r²SCAN+rVV10 run on SiMe2(NMe2)2 adsorbed on fluorinated α-Al2O3(0001), with 15.3 bridging F per nm², molecular adsorption, coverage 0.73 nm⁻² (remark: not checked against measurements) finished: adsorbate binding energy Eb (more negative = stronger binding) = -0.47 eV
rev-vdW-DF2 run on PhEt adsorbed on Mo(110) precovered with 8.0 O per nm², 1.12 nm² cell, PhEt: ethylbenzene (remark: this method missed its lab check on clean surfaces; the layer rearranges into a higher form than its reference, and a lower one may exist) finished: adsorption energy ΔE_ads (exothermic negative) = -2.13 eV, adsorption energy difference from the bare surface (positive if weaker) = 0.52 eV
ωB97M-V//r²SCAN+rVV10 run on 2,3-dimethyl-1,3-butadiene adsorbed on α-cristobalite SiO2(101) with 4.9 single silanols per nm², molecular adsorption, coverage 0.61 nm⁻² (remark: the same calculation in r2SCAN+rVV10 missed its lab check) finished: adsorbate binding energy Eb (more negative = stronger binding) = -0.61 eV
rev-vdW-DF2//r²SCAN+rVV10 run on acetylacetone (enol) adsorbed on bare monoclinic HfO2(-111), molecular adsorption, coverage 0.76 nm⁻² (remark: at best metastable, as a reacted form is lower in r2SCAN+rVV10) finished: adsorbate binding energy Eb (more negative = stronger binding) = -1.72 eV
rev-vdW-DF2//r²SCAN+rVV10 run on Cr(CO)6 adsorbed on Si(111), with one H on each top Si atom, coverage 0.87 per nm², intact (remark: not checked against measurements) finished: adsorbate binding energy Eb (more negative = stronger binding) = -0.27 eV
optB88-vdW//rev-vdW-DF2 run on atomic Cl adsorbed on Si-terminated C54-TiSi2(111) precovered with 7.3 Cl per nm², 1.36 nm² surface supercell (remark: the same calculation in rev-vdW-DF2 missed its lab check on clean surfaces; the surface itself rearranges; an adsorbed state may be short-lived; the layer has a lower arrangement that the search missed; may include a further rebuilding of the surface) finished: adsorption energy ΔE_ads (exothermic negative) = -3.17 eV, adsorption energy difference from the bare surface (positive if weaker) = 0.08 eV
r²SCAN+rVV10//rev-vdW-DF2 run on H2 adsorbed on Rh(211) precovered with 2.2 (Cp) per nm², 1.78 nm² cell (remark: the same calculation in rev-vdW-DF2 missed its lab check on clean surfaces; the layer rearranges into a higher form than its reference, and a lower one may exist; it may split as it lands; the slab's lower magnetic state isn't used) finished: adsorption energy ΔE_ads (exothermic negative) = -0.32 eV
r²SCAN+rVV10 run on SiBr4 adsorbed on bare TiN(100), coverage 0.86 per nm², intact (remark: this method missed its lab check; partly dissociated, with a bond stretched by over 18%; at best metastable, as a reacted form is lower in r2SCAN+rVV10) finished: adsorbate binding energy Eb (more negative = stronger binding) = -2.69 eV